DFT results

Crystal	Case	Method	Remark	Result
a 3-layer stack of MoS2 in AbA CaC AcA stacking	sites lettered from the bottom, anions in capitals	r2SCAN+rVV10	not checked against measurements	interlayer binding energy per interface 22.01 meV/Å²; potential step (top vacuum minus bottom vacuum) 55.5 mV; vertical electric polarisation P_2D (upwards taken as positive) 0.491 pC/m
a parallel bilayer of WS2 sliding from AbA BcB to AbA CaC stacking	at -1% biaxial strain, sites lettered from the bottom, anions in capitals	DFT-LDA	not checked against measurements; the LDA lacks long-range dispersion	binding energy per area between adjacent layers 12.05 meV/Å²
parallel-stacked bilayer BN sliding from the Ab Bc to the Ab Ca configuration	with +4% biaxial strain applied, stacking notation starts at the bottom, capitals mark anions	optB86b-vdW	not checked against measurements; sensitive to the choice of valence shells	binding energy per area between adjacent layers 23.25 meV/Å²; potential energy barrier for sliding one layer over the other 5.30 meV per unit cell; interlayer sliding barrier per unit area 0.899 meV/Å²; maximum shear stress along the interlayer sliding path 297 MPa